Compound  Symmetry  Case  Functional  Remark  Result
monoclinic HfO2  P21/c  Pd on Hf's site, in its lowest form at each charge  r²SCAN  the supercell may bias an open shell's anisotropy; not checked against measurements  slope of the formation energy with tensile biaxial strain in the (001) plane (charge -1, Fermi level at the valence band top) -51 meV/%; slope of the formation energy with tensile strain under uniaxial stress along [100] (charge -1, Fermi level at the valence band top) -74 meV/%
α-Al2O3  R-3c  interstitial W, in its lowest form at each charge  HSE  the supercell may bias an open shell's anisotropy; not checked against measurements  slope of the formation energy with tensile biaxial strain in the (001) plane (charge +2, Fermi level at the valence band top) -320 meV/%; slope of the formation energy with tensile strain under uniaxial stress along [100] (charge +2, Fermi level at the valence band top) -112 meV/%
IGZO (InGaZnO4)  P2/m  Li replacing Zn (Li(Zn)), ordered cations, ground-state configuration in each charge state  DD-r2SCAN  the supercell may bias an open shell's anisotropy; not checked against measurements  slope of the formation energy with tensile biaxial strain in the (001) plane (charge +1, Fermi level at the valence band top) 52 meV/%; slope of the formation energy with tensile strain under uniaxial stress along [100] (charge +1, Fermi level at the valence band top) 3 meV/%
baddeleyite (zirconia)  -  C–N complex (C(O)–N(O)), most favourable atomic arrangement for each defect charge  HSE  the supercell may bias an open shell's anisotropy; not checked against measurements  slope of the formation energy with tensile biaxial strain in the (001) plane (charge +2, Fermi level at the valence band top) -28 meV/%; slope of the formation energy with tensile strain under uniaxial stress along [100] (charge +2, Fermi level at the valence band top) 4 meV/%
alpha-quartz silica  P3221  Re replacing Si (Re(Si)), most favourable atomic arrangement for each defect charge  r²SCAN  the supercell may bias an open shell's anisotropy; not checked against measurements  slope of the formation energy with tensile biaxial strain in the (001) plane (charge 0) -17 meV/%; slope of the formation energy with tensile strain under uniaxial stress along [100] (charge 0, minimum over orientations) -25 meV/%; slope of the formation energy with tensile strain under uniaxial stress along [100] (charge 0, maximum over orientations) 4 meV/%
beta-gallium oxide  C2/m  F–Mg complex (F(O)–Mg(Ga)), most favourable atomic arrangement for each defect charge  HSE  the supercell may bias an open shell's anisotropy; not checked against measurements  slope of the formation energy with tensile biaxial strain in the (001) plane (charge +1, Fermi level at the valence band top) -71 meV/%; slope of the formation energy with tensile strain under uniaxial stress along [100] (charge +1, Fermi level at the valence band top) -7 meV/%
β-Si3N4  P63/m  Y on Si's site, in its lowest form at each charge  HSE  the supercell may bias an open shell's anisotropy; not checked against measurements  slope of the formation energy with tensile biaxial strain in the (001) plane (charge 0) -422 meV/%; slope of the formation energy with tensile strain under uniaxial stress along [100] (charge 0, minimum over orientations) -204 meV/%; slope of the formation energy with tensile strain under uniaxial stress along [100] (charge 0, maximum over orientations) -60 meV/%